Calculated properties

With r²SCAN, we obtain for PdPtCu2 (Fm-3m) a shortest Pd–Cu bond length of 2.59 angstrom and a shortest Pt–Cu bond length of 2.59 angstrom.
With r2SCAN+rVV10, we obtain for C5H11F4N2P (P-1) a shortest C–H bond length of 1.08 angstrom, a shortest C–N bond length of 1.33 angstrom, a shortest H–P bond length of 1.39 angstrom and a shortest P–F bond length of 1.64 angstrom.
With r²SCAN, we obtain for Sr2NiIr3Sn4 (P-4m2) a shortest Ir–Sn bond length of 2.61 angstrom, a shortest Ni–Sn bond length of 2.61 angstrom and a shortest Sr–Ni bond length of 3.45 angstrom.
With r²SCAN, we obtain for Fe2CoInN (P4/mmm) a shortest Fe–N bond length of 1.93 angstrom, a shortest Co–N bond length of 1.96 angstrom and a shortest Co–In bond length of 2.72 angstrom.
With r2SCAN+rVV10, we obtain for Tl4SmY3S8 (R-3m) a shortest Y–S bond length of 2.75 angstrom, a shortest Sm–S bond length of 2.79 angstrom and a shortest Tl–S bond length of 3.19 angstrom.
With r2SCAN+rVV10, we obtain for K3PaS8 (I-42m) a nearest-neighbour S–S distance of 2.09 angstrom, a shortest Pa–S bond length of 2.69 angstrom and a shortest K–S bond length of 3.17 angstrom.
Calculations on Y6BiAs2S3 (C2/m) with r²SCAN yield a shortest Y–S bond length of 2.76 angstrom, a shortest Y–As bond length of 2.86 angstrom and a shortest Y–Bi bond length of 3.02 angstrom.
With r²SCAN, we obtain for BaCo2Ga3 (Cmcm) a shortest Co–Ga bond length of 2.47 angstrom and a shortest Ba–Ga bond length of 3.33 angstrom.
With r²SCAN, we obtain for La3Rh7Cu2 (R-3m) a shortest Rh–Cu bond length of 2.57 angstrom, a nearest-neighbour Rh–Rh distance of 2.66 angstrom, a shortest La–Rh bond length of 3.07 angstrom and a shortest La–Cu bond length of 3.09 angstrom.
Calculations on Rb2AgCaI5 (Cmc2_1) with r2SCAN+rVV10 yield a shortest Ag–I bond length of 2.76 angstrom, a shortest Ca–I bond length of 3.09 angstrom and a shortest Rb–I bond length of 3.55 angstrom.
With r²SCAN, we obtain for LaFeSi2 (P2_1/m) a shortest Fe–Si bond length of 2.35 angstrom and a shortest La–Si bond length of 3.06 angstrom.
With r2SCAN+U+rVV10, we obtain for K2Mn3Cl8 (R-3m) a shortest Mn–Cl bond length of 2.53 angstrom and a shortest K–Cl bond length of 3.03 angstrom.
With r2SCAN+rVV10, we obtain for KPbInBr6 (P-31c) a shortest In–Br bond length of 2.69 angstrom, a shortest Pb–Br bond length of 3.02 angstrom and a shortest K–Br bond length of 3.23 angstrom.
With r2SCAN+rVV10, we obtain for RbLaCdS3 (Cmcm) a shortest Cd–S bond length of 2.49 angstrom, a shortest La–S bond length of 2.90 angstrom and a shortest Rb–S bond length of 3.36 angstrom.
Calculations on CaThP2 (R-3m) with r2SCAN+rVV10 yield a shortest Th–P bond length of 2.90 angstrom and a shortest Ca–P bond length of 2.98 angstrom.
Calculations on Rb3Ag2NiF9 (P-3m1) with r2SCAN+U yield a shortest Ni–F bond length of 1.99 angstrom, a shortest Ag–F bond length of 2.18 angstrom and a shortest Rb–F bond length of 3.00 angstrom.
With r²SCAN, we obtain for Al5Se8 (F-43m) a shortest Al–Se bond length of 2.42 angstrom.
Calculations on Zr3CoGa (C2/m) with r²SCAN yield a nearest-neighbour Co–Co distance of 2.26 angstrom, a shortest Zr–Co bond length of 2.47 angstrom and a nearest-neighbour Ga–Ga distance of 2.50 angstrom.
With r²SCAN, we obtain for Hf4CN2 (C2/m) a shortest Hf–N bond length of 2.22 angstrom and a shortest Hf–C bond length of 2.27 angstrom.
With r²SCAN, we obtain for Sr2Au4Sn3Bi (P-4m2) a shortest Au–Sn bond length of 2.65 angstrom, a shortest Au–Bi bond length of 2.90 angstrom and a shortest Sr–Au bond length of 3.59 angstrom.
Calculations on Sr4NiRh2C5 (C2/m) with r²SCAN yield a nearest-neighbour C–C distance of 1.28 angstrom, a shortest Rh–C bond length of 1.93 angstrom, a shortest Ni–C bond length of 1.94 angstrom and a shortest Sr–C bond length of 2.73 angstrom.
Calculations on CaY2Te4 (Imma) with r2SCAN+rVV10 yield a shortest Y–Te bond length of 3.03 angstrom and a shortest Ca–Te bond length of 3.10 angstrom.
With r²SCAN, we obtain for KTlReF6 (P-31c) a shortest Re–F bond length of 1.96 angstrom, a shortest K–F bond length of 2.68 angstrom and a shortest Tl–F bond length of 2.77 angstrom.
With r²SCAN, we obtain for LaAg2SnGe (I4mm) a shortest Sn–Ge bond length of 2.63 angstrom, a shortest Ag–Ge bond length of 2.66 angstrom and a shortest La–Ge bond length of 3.39 angstrom.
With r²SCAN, we obtain for Sr12Cu5In (Immm) a nearest-neighbour Cu–Cu distance of 2.43 angstrom, a shortest Sr–Cu bond length of 3.14 angstrom and a shortest Sr–In bond length of 3.77 angstrom.
Calculations on Ti3ZnO (Cmcm) with r²SCAN yield a shortest Ti–O bond length of 2.07 angstrom and a shortest Ti–Zn bond length of 2.66 angstrom.
With r²SCAN, we obtain for AgZnAl2 (P4mm) a shortest Zn–Al bond length of 2.77 angstrom, a nearest-neighbour Ag–Ag distance of 2.82 angstrom and a nearest-neighbour Al–Al distance of 2.82 angstrom.
Calculations on ScCu3Ge2 (C2/m) with r²SCAN yield a shortest Cu–Ge bond length of 2.40 angstrom, a nearest-neighbour Cu–Cu distance of 2.46 angstrom and a shortest Sc–Cu bond length of 2.80 angstrom.
With r²SCAN, we obtain for La2ScMg6 (P6/mmm) a nearest-neighbour Mg–Mg distance of 2.95 angstrom, a nearest-neighbour La–La distance of 3.30 angstrom and a nearest-neighbour Sc–Sc distance of 3.30 angstrom.
With r²SCAN, we obtain for Li3Ca2IrO6 (C2/m) a shortest Li–O bond length of 1.97 angstrom, a shortest Ir–O bond length of 1.99 angstrom and a shortest Ca–O bond length of 2.31 angstrom.
Calculations on Li3CuFe2O6 (C2/m) with r2SCAN+U yield a shortest Cu–O bond length of 2.01 angstrom, a shortest Fe–O bond length of 2.02 angstrom and a shortest Li–O bond length of 2.06 angstrom.
With r²SCAN, we obtain for K3Na2AgF9 (C2/m) a shortest Ag–F bond length of 1.93 angstrom, a shortest Na–F bond length of 2.15 angstrom and a shortest K–F bond length of 2.66 angstrom.